At the DFT-r2SCAN level, interstitial N in MgO (Fm-3m) (remark: the guest may have taken a host atom's site) shows a distance from the N atom to its nearest neighbour, Mg (charge -3) of 1.96 Å.

At the DD-RSH-CAM level, the point defect Nᵢ in rutile MgF₂ (remark: the guest may have taken a host atom's site; this charge state isn't settled) shows a distance from the N atom to its nearest neighbour, Mg (charge -2) of 1.96 Å.